{"compound": "Hg2Cd3S4Se", "space_group": "R3m", "system": "with the lattice vectors of Hg2Zn3S4Se", "method": "DFT (PBEsol)", "remark": "without LO-TO splitting", "top optical phonon [cm⁻¹]": 359}
{"compound": "SnIn2Te4", "space_group": "R-3m", "method": "rVV10", "remark": "without LO-TO splitting", "top optical phonon [cm⁻¹]": 137}
{"compound": "krypton", "space_group": "P63/mmc", "system": "at 3 GPa", "method": "r2SCAN+D3(BJ)", "remark": "without LO-TO splitting", "top optical phonon [cm⁻¹]": 107}
{"compound": "CdHf3N4", "space_group": "Pm-3m", "method": "DFT (PBEsol)", "remark": "without LO-TO splitting", "top optical phonon [cm⁻¹]": 543}
{"compound": "Mn2FeNi9", "space_group": "P-3m1", "method": "r2SCAN meta-GGA", "remark": "without LO-TO splitting", "top optical phonon [cm⁻¹]": 304}
{"compound": "platinum monosulfide", "space_group": "P42/mmc", "system": "under biaxial strain of -3% in the (100) plane", "method": "DFT (PBEsol)", "remark": "without LO-TO splitting", "top optical phonon [cm⁻¹]": 515}
{"compound": "Y2PdCdAl4", "space_group": "Amm2", "method": "DFT (PBEsol)", "remark": "without LO-TO splitting", "top optical phonon [cm⁻¹]": 376}
{"compound": "NaLi2AuI4", "space_group": "I-42m", "method": "SevenNet-0 (machine-learned potential)", "remark": "without LO-TO splitting", "top optical phonon [cm⁻¹]": 266}
{"compound": "silicon ditelluride", "space_group": "I-42d", "system": "+0.8% uniaxial deformation along [001]", "method": "r2SCAN meta-GGA", "remark": "without LO-TO splitting", "top optical phonon [cm⁻¹]": 377}
{"compound": "Sn3Si5GeC3", "space_group": "Cm", "system": "under biaxial strain of -1.5% in the (001) plane", "method": "PET-OMAD-S (machine-learned potential)", "remark": "without LO-TO splitting", "top optical phonon [cm⁻¹]": 725}
{"compound": "Si2ClF5", "space_group": "I4mm", "method": "DFT (PBEsol)", "remark": "without LO-TO splitting", "top optical phonon [cm⁻¹]": 911}
{"compound": "WPd3", "space_group": "I4/mmm", "method": "DFT (PBEsol)", "remark": "without LO-TO splitting", "top optical phonon [cm⁻¹]": 230}
{"compound": "ZrAuCu4", "space_group": "F-43m", "method": "EAM (force field)", "remark": "without LO-TO splitting", "top optical phonon [cm⁻¹]": 359}
{"compound": "niobium subcarbide", "space_group": "P-3m1", "system": "-1.2% uniaxial deformation along [0001]", "method": "r2SCAN meta-GGA", "remark": "without LO-TO splitting", "top optical phonon [cm⁻¹]": 616}
{"compound": "Y2NiP", "space_group": "Amm2", "method": "SevenNet-0 (machine-learned potential)", "remark": "without LO-TO splitting", "top optical phonon [cm⁻¹]": 256}
{"compound": "SnNbAsO6", "space_group": "P312", "method": "DFT (PBEsol)", "remark": "without LO-TO splitting", "top optical phonon [cm⁻¹]": 741}